Computed values

Crystal & Symmetry & Case & Method & Remark & Result \\
\hline
ZrSn3C4 & P-43m & +1% uniaxial strain along [001] & LDA & doubtful: it includes the strain energy of another functional's geometry & strain energy per atom 1.422 meV/atom \\
TaAg$_{3}$ & Pm$\bar{3}$m, no. 221 & +1.5% uniaxial deformation along [111] & AM05 & doubtful & strain energy per atom 1.657 meV/atom \\
ordered Ta$_{0.5}$Nb$_{0.5}$N & P$\bar{6}$m2, no. 187 & under biaxial strain of -1.5% in the (0001) plane & PET-MAD-S 1.6 (machine-learned potential) & - & strain energy per atom 10.37 meV/atom; mean in-plane stress (negative in compression) -10.63 GPa \\
TaNbO$_{5}$ & P2$_{1}$/m, no. 11 & -3.6% [010] uniaxial strain, lateral dimensions fixed & PET-OMat-S (machine-learned potential) & - & strain energy per atom 19.61 meV/atom; uniaxial tensile stress (negative in compression) -12.41 GPa \\
VWO$_{5}$ & Pmm2, no. 25 & under biaxial strain of +1.5% in the (001) plane & PET-OMat-S (machine-learned potential) & - & strain energy per atom 7.260 meV/atom; mean in-plane stress (negative in compression) 5.621 GPa \\
scandium orthoaluminate & R3c, no. 161 & -3.6% uniaxial deformation along [0001] & SevenNet-l3i5+D3(BJ) (machine-learned potential) & - & strain energy per atom 8.124 meV/atom; uniaxial tensile stress (negative in compression) -7.144 GPa \\
ordered Ta$_{0.5}$Nb$_{0.5}$Ru$_{3}$ & P4/mmm, no. 123 & under biaxial strain of -0.8% in the (001) plane & PET-MAD-S 1.6 (machine-learned potential) & - & strain energy per atom 1.053 meV/atom; mean in-plane stress (negative in compression) -1.457 GPa \\
TiVSi4 & Amm2 & +2.4% biaxial strain in the (010) plane, other dimensions held & PBEsol & doubtful & strain energy per atom 15.52 meV/atom \\